Computed values

crystal; space group; system; theory; surface energy [J/m²]
KWO3; P63/mmc; (11-22) surface plane; r2SCAN; 0.92